Calculated properties

Ni₂CoPb [F-43m], in the Ni₂CoSn lattice | DFT-PBEsol (remark: doubtful) | magnetic moment per atom: 0.00 μB per atom
Co2PtMn [Pmmm] | DFT-PBEsol (remark: not the ground state) | magnetic moment per atom: 0.85 μB per atom